Calculated properties

PET-OMAD-S (machine-learned potential) gives the (0 1 0) surface plane of monoclinic InAlSe2 (Cc, #9) (13.0 Å film) a surface energy of 0.26 J/m2.